When the O atom (of those within 4 Å) whose 1s level changes most at an O vacancy holding one H (charge -1; with two electrons trapped on metals) in amorphous phase of InGaZnO4 (270 K/ps quench) is calculated with LAK ΔSCF on r2SCAN geometries (remark: not checked against measurements; a learned potential made the glass; most sites may ionize in a larger cell; some sites aren't minima in HSE06; most sites include a lasting rearrangement of the glass; most sites are probably less stable than at charge +1), the intersite spread in the chemical shift of the O 1s photoelectron binding energy (1σ, 22 sites) is 0.60 eV.

We ran optB88-vdW//r2SCAN+rVV10 on an inhibitor layer of butyl(dimethylamino)dimethylsilane (bound by SiMe2(nBu)(NMe2) + H* → SiC6H15* + C2H7N) on amorphous SiO2 surface with an OH density of 4.1 nm⁻² (1.45 nm² surface unit cell) (remark: r2SCAN+rVV10 missed its lab check on layers' densities and losses; one patch of a glass that a learned potential made; the slab has a lower form) and found that its reaction energy per newly adsorbed molecule as the surface density rises from 0 to 0.7 molecules/nm² is -1.46 eV, its reaction energy per newly adsorbed molecule as the surface density rises from 0.7 to 1.4 molecules/nm² is -1.28 eV, its reaction energy per newly adsorbed molecule as the surface density rises from 1.4 to 2.1 molecules/nm² is -1.47 eV and its reaction energy per newly adsorbed molecule as the surface density rises from 2.1 to 2.8 molecules/nm² is -0.83 eV.